1. AlB2N3 in Imm2, at 10 GPa: HSE06 calculated band gap 4.49 eV
2. cubic Ag₃Cd in Pm3̄m: HSE06 calculated band gap 0.00 eV
3. orthorhombic lead disulfide in Pnnm: r²SCAN calculated band gap 0.79 eV
4. trigonal diantimony trisulfide in P3̄m1: optB86b-vdW calculated band gap 0.41 eV; vs observed: Sb2S3 (orthorhombic, Pnma): band gap = 1.72 eV (298 K, direct)
5. kesterite Ag₂ZnGeS₄: DD-r2SCANH calculated band gap 2.46 eV; vs observed: Ag2ZnGeS4 (tetragonal, I-42m): band gap = 2.5 eV
6. orthorhombic HHgOF in Pnma: rMGGAC calculated band gap 1.18 eV
7. monoclinic KHO in P2₁: HSE06 calculated band gap 5.67 eV
8. tetragonal KRb₃Ag₄Se₄ in I4mm, [001]–[110] shear strain: +1.8%: r2SCANh calculated band gap 1.49 eV
9. rhombohedral Sc₄S in R3̄m, under 0.5 GPa pressure: HISS calculated band gap 0.00 eV
10. Sc2ZrN in Immm: HSE03 calculated band gap 0.00 eV
11. tetragonal Sc₂GaAlN₄ in P4/mmm, -1.2% (001) biaxial strain: rev-vdW-DF2 calculated band gap 0.31 eV
12. trigonal Hf₃PtSe₈ in P3̄m1, -1.6% (0001) biaxial strain: HSE06+D3(BJ) calculated band gap 0.32 eV
13. monoclinic ZrSeHI in Cm: rVV10 calculated band gap 1.47 eV
14. monoclinic ZrTa₂NbSi₂ in Cm: HSEsol calculated band gap 0.00 eV
15. tetragonal BaCu₂P₂ in P4/nmm: AM05 calculated band gap 0.00 eV
16. Ge5S4Se in I4/mmm: HSE06 calculated band gap 0.23 eV